DFT results

hydroxylated rutile SnO2(110) with terminal and bridging OH at 4.7 and 4.7 per nm² respectively, reaction O-[C3H9Si]* + MoO2Cl2 → O-MoO2Cl* + [C3H9Si]Cl at a full inhibitor layer of (dimethylamino)trimethylsilane (bound by SiMe3(NMe2) + H* → SiC3H9* + C2H7N; 2.3 per nm²), 1.29 nm² cell
functional: r²SCAN+rVV10
remark: an unconfirmed saddle; sensitive to the slab's thickness
Bader charge of the reacting O atom at the transition state: -1.30 e
Bader charge of the reacting Si atom at the transition state: 2.87 e
Bader charge of the reacting Mo atom at the transition state: 2.63 e
Bader charge of the reacting Cl atom at the transition state: -0.65 e

amorphous Si3N4 with 4.3 NH2 and 4.3 NH per nm², reaction [C5H7O2]* + Ru(C6H6)(chd) → [C5H7O2]Ru(C6H6)* + chd (Ru(C6H6)(chd) = (benzene)(1,3-cyclohexadiene)ruthenium) at a full inhibitor layer of acetylacetone (enol) (bound by Hacac + NH2* → C5H7O2* + NH3; 3.4 per nm²), 1.16 nm² cell, gas at 10 Pa
functional: transition-state theory on HSE06-D3(BJ)//r²SCAN+rVV10
remark: not checked against measurements; from a constrained structure, not a true saddle; its edge-sharing tetrahedra may be unusually reactive; one patch of a glass that a learned potential made; the products lie above the transition state; the slab has a lower form; with estimated vibrations
log10 of the reaction probability per collision (250 °C): -28.5

distorted cubic TaN(100), bare, reaction Si(nPr)(OMe)3 → C6H15O3Si* + H* (by C-H scission, on the surface's metal atoms; Si(nPr)(OMe)3 = trimethoxy(propyl)silane), 1.54 nm² cell, gas at 10 Pa
functional: transition-state theory on rev-vdW-DF2//r²SCAN+rVV10
remark: this method missed its lab check on sticking probabilities; a structure isn't fully relaxed; its electronic state is in doubt; the ideal slab's distortion is peculiar to this cell
Arrhenius activation energy of the reaction from the adsorbed state (250 °C): 1.12 eV
log10 of the rate constant of the reaction from the adsorbed state in s⁻¹ (250 °C): 0.9
log10 of the reverse rate constant in s⁻¹ (250 °C): -0.2
log10 of the reaction probability per collision (250 °C): 0.0

bare (0001) face of ruthenium, reaction Ru(acac)3 → Ru(acac)2* + acac* (Ru(acac)3 = tris(acetylacetonato)ruthenium) at a full inhibitor layer of (dimethylamino)trimethylsilane (bound by SiMe3(NMe2) → SiC5H14N* + ½ H2; 1.9 per nm²), 1.57 nm² cell, gas at 10 Pa
functional: transition-state theory on rev-vdW-DF2//r²SCAN+rVV10
remark: not checked against measurements; from a constrained structure, not a true saddle; the final products' energy is unknown; the inhibitors move aside, over an unknown barrier; with estimated vibrations
log10 of the net rate per site in s⁻¹, ignoring competing reactions (150 °C): -46.4
log10 of the net rate per site in s⁻¹, ignoring competing reactions (250 °C): -38.9
log10 of the net rate per site in s⁻¹, ignoring competing reactions (350 °C): -33.8

pristine (100) surface of TiN, MoO2Cl2 adsorbed on a full inhibitor layer of benzaldehyde (bound by benzaldehyde → benzaldehyde*; 2.2 per nm²), less one molecule per cell,, 1.78 nm² cell, gas at 10 Pa
functional: transition-state theory on optB88-vdW//r²SCAN+rVV10
remark: not checked against measurements; with estimated vibrations
log10 of the equilibrium fractional coverage by the intact molecule, ignoring reactions (400 °C): 0.0

(0001) facet of hexagonal La2O3 bearing 10.0 hydroxyl (OH) groups per square nanometer, reaction HfCp(NMe2)3 → Hf(C5H5)(NMe2)2* + NMe2* (HfCp(NMe2)3 = (cyclopentadienyl)tris(dimethylamido)hafnium), 1.20 nm² cell
functional: HSE06-D3(BJ)//r²SCAN+rVV10
remark: not checked against measurements; the slab has a lower form; the surface has many forms, and lower ones may exist
reaction energy (from the separated reactants to the adsorbed products): -2.38 eV

bare (111) face of copper, reaction [C8H17S]* + RuO4 → [C8H17S]ORuO3* at a full inhibitor layer of 1-octanethiol (bound by OctSH → C8H17S* + ½ H2; 6.1 per nm²), 1.48 nm² cell
functional: rev-vdW-DF2//r²SCAN+rVV10
remark: not checked against measurements
reaction energy (from the separated reactants to the adsorbed products): -0.16 eV

amorphous HfO2 surface with an OH density of 6.7 nm⁻², reaction O-H* + GaCl3 → O-GaCl2* + HCl at a full inhibitor layer of (dimethylamino)trimethylsilane (bound by SiMe3(NMe2) + H* → SiC3H9* + C2H7N; 2.5 per nm²), 1.19 nm² cell, gas at 10 Pa
functional: transition-state theory on optB88-vdW//r²SCAN+rVV10
remark: not checked against measurements; from a constrained structure, not a true saddle; one patch of a glass that a learned potential made; the top may be a constrained point on the way into the layer; with estimated vibrations
Arrhenius activation energy of the reaction from the adsorbed state (250 °C): 1.40 eV
log10 of the rate constant of the reaction from the adsorbed state in s⁻¹ (250 °C): -0.4
log10 of the reaction probability per collision (250 °C): -1.7